Calculated properties

Task: estimate the r2SCAN molecular dynamics result for the recoil ejection of AlBr from the surface of initially clean Al(111) surface with Br at a coverage of 3.6 × 10¹⁴ cm⁻² (outward-normal kick to the whole AlBr group incl. shared ligands, 9 Al-Al and 1 Br-Al bonds to the surface, Al 2.66 Å below the highest atom, 0.83 nm² cell, 0 K, single trajectory at 3.212 eV recoil).
Answer: AlBr kinetic energy perpendicular to the surface at 260.97 fs 0.14 eV and AlBr kinetic energy perpendicular to the surface at 373.94 fs 0.10 eV